Formula & Symmetry & Case & Theory & Frequency of the lowest Γ-point optical mode (negative values denote imaginary frequencies) [1/cm] \\
\hline
TaNb₅S₆ & No. 162 & +2% equibiaxial strain in (0001) & hybrid DFT (HSE06) & 77.17 \\